Computed values

At the r2SCAN level, Al on Hf's site next to Si on Hf's site in HfZrO4 (space group Pc) (an ordered alloy) (remark: the host may rearrange around Al_Hf–Si_Hf(+1)) shows a pairing energy (positive means attraction) for (Al_Hf–Si_Hf)^{+1} from Al_Hf^{0} + Si_Hf^{+1} of 0.63 eV.

According to HSE06, Mg incorporated on the Hf sublattice neighboring Ta incorporated on the Hf sublattice (Mg_Hf–Ta_Hf) in o-HfO2 (space group Pca21, orthorhombic) (remark: the host may rearrange around Mg_Hf–Ta_Hf(+1)) has a metastable (+1/0) charge transition level above the VBM of 1.48 eV and a metastable (+1/0) charge transition level below the CBM of 4.60 eV.

At the r2SCAN level, the (10-10) surface of La4MnOS6 (space group P63mc) (ending in half a plane of Mn over S) shows a local magnetic moment of the topmost Mn atoms of 4.02 μ_B.

According to DD-RSH-CAM, Li incorporated on the Ca sublattice (Li_Ca) in ordered Ba0.5Ca0.5O (space group Pnma, orthorhombic) (remark: further charges may be stable) has a (+1/0) charge transition level above the VBM of 1.31 eV, a (+1/0) charge transition level below the CBM of 4.35 eV, a (0/−1) charge transition level above the VBM of 1.79 eV and a (0/−1) charge transition level below the CBM of 3.88 eV.

At the r2SCAN+rVV10 level, CrNb2Te6 (space group C2/m, monoclinic) shows an exfoliation energy (E_exf) of 25.3 meV/Å^2, an exfoliation energy of 105 meV per atom, a monolayer density of states at the Fermi level of 0.40 per eV per atom, a single-layer work function Φ of 5.09 eV and a net moment μ_net of the free-standing layer of 4.53 μB per formula unit.

At the r2SCAN+rVV10 level, the (001) surface of Mg(NO3)2·2H2O (space group P21/c) (ending in O over half a plane of O and N, from the bulk band edges) shows an EA of 4.3 eV.

At the r2SCAN level, a random alloy of V2.25Cr0.75S4 (space group C2/m) shows a formation energy from the elements of -1.2 eV per atom.

At the r2SCAN with HSE06 band edges level, P on the Al site (P_Al) in ordered Ga0.2Al0.8P (space group Imm2, orthorhombic) (site 4d at 0 0.4 0) shows a zero-phonon line (ZPL) for hole capture at q = +1 of 1.27 eV, a lattice reorganization energy λ (h⁺ capture, initial q = +1) of 0.25 eV, an average phonon energy for hole capture in charge state +1 of 40 meV, a lower bound to the Huang-Rhys S factor for hole capture at a centre in charge state +1 of 6.4, a classical barrier for nonradiative hole capture in charge state +1 of 1.03 eV and a peak emission energy E_em for hole capture at charge +1 (if radiative) of 1.02 eV.